crystal  space group  method  density of states N(E) averaged over approximately EF ± 0.2 eV [states/eV per atom]
AlPtTi  P6₃/mmc  DFT-PBEsol  0.670